Formula, Case, Theory, Remark, Quadrupole coupling C_Q of ⁷¹Ga [MHz]
a-GaZnO (Ga:Zn = 5:1), "Ga atom (bonded to 4 O at 1.82 to 1.85 Å), pristine, quenched model 4", LAK on r2SCAN geometries, "such values missed their lab check; a learned potential made the glass; the sign means little, as η is near 1", 7.2